Calculated properties

| Formula | Method | log10(k1/s⁻¹), forward step, T = 200 °C | log10(k1/s⁻¹), forward step, T = 300 °C | log10(k1/s⁻¹), forward step, T = 400 °C | log10 of the reverse rate constant in s⁻¹ at 300 °C, per site at unit coverages |
|---|---|---|---|---|---|
| surface reaction OH(ads) → H(ads) + O(ads) on Ir(100) | harmonic transition-state theory on RPBE//rev-vdW-DF2 | 5.4 | 6.8 | 7.7 | 6.2 |